Computed values

## Sn(tBu)(NMe2)3 adsorbed on α-cristobalite SiO2(101) with 4.9 single silanols per nm², coverage 0.61 per nm², intact
ωB97M-V//r2SCAN+rVV10 results
remark: the same calculation in r2SCAN+rVV10 missed its lab check
E_slab+ads − E_slab − E_ads,free: -1.24 eV

## (110)-oriented γ-TiAl with Al(N(CH3)2)2Cl adsorbed on its Al-terminated surface
optB88-vdW//rev-vdW-DF2 results
remark: the same calculation in rev-vdW-DF2 missed its lab check
chemisorption or physisorption energy (negative if bound): -2.88 eV
ΔEf (vs. Al(s), CH4(g), NH3(g), HCl(g), H2(g)): -1.01 eV

## N2H4 adsorbed on amorphous Al2O3 with 7.2 OH per nm², coverage 0.90 per nm², intact
RPBE-D3//r2SCAN+rVV10 results
remark: not checked against measurements; one small patch, and a learned potential made the glass; the surface is metastable, as it has a lower form
E_slab+ads − E_slab − E_ads,free: -1.37 eV

## atomic H on m-HfO2(001) with 7.6 bridging OH per nm² (hydroxylated surface), coverage 0.95 per nm²
r2SCAN+rVV10 in VASP results
remark: not checked against measurements
E_slab+ads − E_slab − E_ads,free: -0.54 eV
adsorption energy E_ads, with ½ E(H2) as the adsorbate reference: 1.79 eV